Ga4Pd3PtBa2 in C222, silver at the palladium position (5-fold site), sublattice concentration 1/9 | r2SCAN meta-GGA (remark: doubtful: it includes the strain energy of another functional's geometry) | substitution energy E_sub 0.98 eV
CaPt4Ga6 in P-6m2, Al substituting for Ga (5-fold site), 1 in 18 | r2SCAN meta-GGA | substitution energy E_sub -0.62 eV
velikite (SnHgCu2S4), nickel at the copper position, sublattice concentration 1/8 | GAM (remark: doubtful: it includes the strain energy of another functional's geometry) | substitution energy E_sub 0.62 eV
Sn2AuRh in P-3m1, nickel at the rhodium position, sublattice concentration 1/9 | PET-OMat-S (machine-learned potential) | substitution energy E_sub 0.56 eV
Ba2Ir2BSn2 in C2/m, Ni substituting for Ir, 1 in 8 | DFT (PBEsol) | substitution energy E_sub 0.67 eV
lithium niobate (LiNbO3) in Pm, rhenium at the niobium position, sublattice concentration 1/6 | PET-OMat-S (machine-learned potential) | substitution energy E_sub 4.21 eV
GaZn3Pt4Sr2 in C222, manganese at the platinum position (site 1 of 3), sublattice concentration 1/12 | HSE06 hybrid DFT | substitution energy E_sub 1.51 eV
InGaNSb in Pmn21, Si substituting for N, 1 in 8 | r²SCAN+D4 | substitution energy E_sub 0.20 eV
Rb4CsI5 in R-3m, strontium at the rubidium position (site 2 of 2), sublattice concentration 1/12 | r²SCAN+D3(BJ)-ATM (remark: doubtful: it includes the strain energy of another functional's geometry) | substitution energy E_sub 1.39 eV
GeBi2Te4 in R-3m, K substituting for Bi, 1 in 8 | DFT-LDA (remark: doubtful: it includes the strain energy of another functional's geometry) | substitution energy E_sub -0.15 eV
InCuGeO4 in Cc, chromium at the germanium position, sublattice concentration 1/4 | r2SCAN meta-GGA (remark: doubtful) | substitution energy E_sub -0.62 eV
chalcopyrite CuAlSe2 in I-42d, B substituting for Cu, 1 in 8 | r2SCAN meta-GGA | substitution energy E_sub 4.64 eV
VCo2Ga3 in P4/mmm, Hg substituting for Ga (13-fold site), 1 in 12 | r2SCAN meta-GGA | substitution energy E_sub 1.61 eV
Zr2PbBaO6 in Cm, sulfur at the oxygen position (site 4 of 4), sublattice concentration 1/18 | vdW-DF-cx (remark: doubtful: it includes the strain energy of another functional's geometry) | substitution energy E_sub 3.73 eV
AlF3 in Pm-3m, Ge substituting for Al, 1 in 16 | r²SCAN+rVV10 | substitution energy E_sub 8.02 eV
Mo2Ga2C in P63/mmc, Re substituting for Mo, 1 in 16 | r2SCAN meta-GGA (remark: doubtful) | substitution energy E_sub 0.62 eV